DFT results

According to HSE06 with spin-orbit coupling where it matters, at 300 K, rhombohedral CdZn4Se5 in R3m, #160 has a HSE06 hole DOS mass of 0.83 m0.